DFT results

[DD-PBE0 on HSE06 geometries] diamond cubic Si (space group Fd-3m), interstitial Cu, charge 0, spin 1/2, about Td symmetry (remark: probably depends on the cell's size): summed spin population Σρ(Cu) = 0.10 electrons, summed spin population Σρ(Si) = 0.90 electrons
[PBEsol on HSE06 geometries] B1 MgO, Cu-on-Mg substitution, charge 0, spin 1/2, about D4h symmetry: summed spin population Σρ(Cu) = 0.60 electrons, summed spin population Σρ(Mg) = 0.01 electrons, summed spin population Σρ(O) = 0.38 electrons
[r2SCAN on HSE06 geometries] m-HfO₂, interstitial Cu atom complexed with a Si-on-Hf substitution, charge state 0, total spin 1/2, approximate point group C1: summed spin population Σρ(Cu) = 0.36 electrons, summed spin population Σρ(Hf) = 0.04 electrons, summed spin population Σρ(O) = 0.32 electrons, summed spin population Σρ(Si) = 0.28 electrons